* TiPd₂Au₄ (C2/m, #12), substitutional Sc on the Ti site (Sc_Ti), site fraction 1/4: PBEsol density of states within about 0.4 eV of the Fermi level 0.505 states/eV per atom
* V3AlC2 (P63/mmc), neutral H interstitial, 48-atom cell: LDA density of states within about 0.4 eV of the Fermi level 0.528 states/eV per atom
* Ni4Ag3In3 (P-3m1), neutral In-on-Ag antisite (11-fold site), 30-atom cell: HSE12s density of states within about 0.4 eV of the Fermi level 0.370 states/eV per atom
* D0c Pt₃Al: EV93 density of states within about 0.4 eV of the Fermi level 0.513 states/eV per atom
* HfNb₂Al₂ (P4/mbm, #127), substitutional Ge on the Al site (Ge_Al), site fraction 1/12: rVV10 density of states within about 0.4 eV of the Fermi level 0.618 states/eV per atom
* MgZrIn6 (P4/mmm), Cu substituting for Mg, 1 in 4: vdW-DF3-opt1 density of states within about 0.4 eV of the Fermi level 0.481 states/eV per atom
* Li4Ba3Bi4 (C2/m), Sb substituting for Bi (6-fold site), 1 in 12: r2SCAN+SOC density of states within about 0.4 eV of the Fermi level 0.139 states/eV per atom
* ZnIr₂Pd₅ (Imma, #74): PBEsol density of states within about 0.4 eV of the Fermi level 1.162 states/eV per atom
* Zr2VPt (P4/mmm): r2SCAN density of states within about 0.4 eV of the Fermi level 1.022 states/eV per atom
* Sc₆As₅Te (C2/m, #12), neutral Te on the As site (Te_As) (site 1 of 3), simulation box of 36 atoms: WC (remark: doubtful: the average over energy may be far from the value at the Fermi level itself, and can even change the other way) density of states within about 0.4 eV of the Fermi level 0.276 states/eV per atom
* Y₄AlCl₅ (P1̄, #2): SOGGA density of states within about 0.4 eV of the Fermi level 0.386 states/eV per atom
* NiPd₇B₄ (Cm, #8): optB88-vdW density of states within about 0.4 eV of the Fermi level 0.288 states/eV per atom
* HfV3C4 (R-3m): MS-PBEl density of states within about 0.4 eV of the Fermi level 0.448 states/eV per atom
* NbIr (P4/mmm), Bi substituting for Nb, 1 in 16: r2SCAN density of states within about 0.4 eV of the Fermi level 0.728 states/eV per atom
* FeCoAl (P3m1), neutral Al-on-Co antisite (14-fold site), 36-atom cell: LDA density of states within about 0.4 eV of the Fermi level 0.770 states/eV per atom, spin polarisation near the Fermi level -4.62 %, net spin moment of the cell 26.92 μB, largest spin moment on one atom 2.478 μB
* Ta₂Ni₃ (P4/nmm, #129): r2SCAN+SOC density of states within about 0.4 eV of the Fermi level 0.466 states/eV per atom
* La₂Au₄Ga₃Si (P4̄m2, #115): SOGGA11 density of states within about 0.4 eV of the Fermi level 0.491 states/eV per atom
* Heusler ZrNi₂In (Fm3̄m, #225), substitutional Hf on the Zr site (Hf_Zr), site fraction 1/8: vdW-DF-cx density of states within about 0.4 eV of the Fermi level 0.740 states/eV per atom
* Sn₇Ge₄Si (P3m1, #156): optB86b-vdW density of states within about 0.4 eV of the Fermi level 0.128 states/eV per atom
* Pt₂PdSi₄ (R3̄m, #166), substitutional Ag on the Pt site (Ag_Pt), site fraction 1/8: optB86b-vdW density of states within about 0.4 eV of the Fermi level 0.325 states/eV per atom
* Cr23C6-type Co₂₀Al₃B₆, substitutional Se on the B site (Se_B), site fraction 1/6: PBEsol density of states within about 0.4 eV of the Fermi level 1.087 states/eV per atom, spin polarisation near the Fermi level -39.45 %, largest spin moment on one atom 1.215 μB
* Ta₃Nb₃PdPt (R3, #146): r2SCAN density of states within about 0.4 eV of the Fermi level 0.975 states/eV per atom, energy of mixing from Ta3Nb3Pt2 and Ta3Nb3Pd2 in the R32 structure -1.657 meV/atom
* CsCl-type PdAl: TM density of states within about 0.4 eV of the Fermi level 0.343 states/eV per atom
* Ir₂Si (Pnma, #62), substitutional Ge on the Si site (Ge_Si), site fraction 1/8: r2SCAN density of states within about 0.4 eV of the Fermi level 0.455 states/eV per atom
* Hf4NiAl (P4/mcc), neutral Ni vacancy, 24-atom cell: HSE06 density of states within about 0.4 eV of the Fermi level 0.888 states/eV per atom
* L12 CrNi₃, substitutional Mn on the Cr site (Mn_Cr), site fraction 1/8: r2SCAN density of states within about 0.4 eV of the Fermi level 1.163 states/eV per atom, spin polarisation near the Fermi level 58.08 %, net spin moment of the cell 18.08 μB, largest spin moment on one atom 3.709 μB
* CaPtGe (P31m, #157), neutral Ca on the Pt site (Ca_Pt) (next to 6 Ca and 3 Ge), simulation box of 27 atoms: TM density of states within about 0.4 eV of the Fermi level 0.439 states/eV per atom
* Cu₃Sn (P6₃/mmc, #194): HSE06 density of states within about 0.4 eV of the Fermi level 0.208 states/eV per atom
* NbSn₂Se₅S (Cm, #8): r2SCAN+D3(BJ)-ATM density of states within about 0.4 eV of the Fermi level 0.262 states/eV per atom, energy of mixing from NbSn2S6 and NbSn2Se6 in the C2/m structure -5.266 meV/atom
* Ag3Cu4 (R3), Li substituting for Cu (site 1 of 2), 12.5% Li: r2SCAN density of states within about 0.4 eV of the Fermi level 0.277 states/eV per atom
* tistarite (Ti₂O₃), substitutional Au on the Ti site (Au_Ti), dopant: Au, 25%: BEEF-vdW density of states within about 0.4 eV of the Fermi level 0.706 states/eV per atom
* Ba₂MnReO₆ (I4/mmm, #139), neutral Ba-site vacancy (V_Ba), simulation box of 30 atoms: HSE06 density of states within about 0.4 eV of the Fermi level 0.168 states/eV per atom, spin polarisation near the Fermi level -64.76 %, net spin moment of the cell 14 μB, largest spin moment on one atom 4.243 μB